r²SCAN gives Hf11Nb5N16 (space group P-6m2) a ρ_calc of 12.16 g cm⁻³, an energy above the lowest-energy combination of other phases of 73 meV/atom, an energy of cohesion of 7.29 eV per atom and a density of states at the Fermi energy of 0.39 per eV per atom. r²SCAN gives Zr4C3As (space group P63/mmc) (rich: C) a surface energy γ of the lowest-energy face in its most stable termination at the carbon-rich limit of 1.51 J/m2 and a WF of the most easily formed facet in its most stable termination at the carbon-rich chemical potential limit of 5.13 eV. r²SCAN gives the (105) surface of Fe5SiB2 (space group I4/mcm) a surface energy of 2.53 J/m2. r²SCAN predicts that Heusler Pd2TiIn has a volume of 16.4 Å^3/atom. r²SCAN predicts that LiSi2N3 (space group Cmc21) has a shear modulus G of 132 GPa and a Young's modulus of 314 GPa. r²SCAN gives AuInO2 (space group P63/mmc) a shear modulus G of 36 GPa and a Young's modulus of 100 GPa. r²SCAN gives Pt3GaGe5 (space group Pmn21) a total magnetic moment per atom of 0.00 μ_B/atom. r²SCAN predicts that the Ba2IrAu2 (010) surface (space group Cmcm) has an electron work function of 1.94 eV. r²SCAN predicts that the AgNbO4 (11-1) surface (space group P-1) has an anion-site hydrogen adsorption energy ΔE_ads of -1.99 eV. r²SCAN gives ScNi3 (space group P63/mmc) a shear modulus G of 57 GPa and a Young's modulus of 153 GPa. r²SCAN predicts that Hf3Ni4Si4 (space group Immm) has a shear modulus G of 121 GPa and a Young's modulus of 300 GPa. r²SCAN gives YbPtInGa (space group Pnma) a bulk modulus K of 90 GPa. r²SCAN gives the (20-3) surface of Mg6RhSn10SbO30 (space group Cm) (remark: may be polar) a surface energy of 1.28 J/m2. r2SCAN+U predicts that Hg4Ti6Ta4O25 (space group C2) has a total magnetic moment per atom of 0.00 μ_B/atom. r2SCAN+rVV10 predicts that the Cs2Mg25H52 (001) surface (space group C2/m) has an ionization potential (semilocal DFT) of 2.64 eV and a χ (semilocal DFT) of -0.69 eV. r²SCAN predicts that NaHf5Ti2Si7Te7 (space group C2/c) has a shear modulus G of 19 GPa and a Young's modulus of 47 GPa. rev-vdW-DF2 gives TaTe2 (space group C2/m) a total magnetic moment per atom of 0.00 μ_B/atom. r²SCAN predicts that the Ca3SnSe4 (021) surface (space group Cmmm) has a surface energy of 0.37 J/m2. r²SCAN predicts that Ti7Pt8InSi8 (space group F-43m) has a bulk modulus K of 174 GPa. r2SCAN+rVV10 predicts that Si5C5H2 (space group P3m1) has a ρ_calc of 2.74 g cm⁻³, an energy above the lowest-energy combination of other phases of 26 meV/atom and an energy of cohesion of 5.88 eV per atom. r²SCAN predicts that Mg7Ta6O15 (space group Pm-3n) has a volume of 11.0 Å^3/atom. r²SCAN predicts that Mo2PdB2 (space group Pmmn) has a total magnetic moment per atom of 0.00 μ_B/atom. r2SCAN+rVV10 gives Sn7H (space group P-3m1) a heat of formation of 0.06 eV per atom. PBEsol predicts that RuRh4Pd2 (space group R-3m) has a volume of 13.8 Å^3/atom.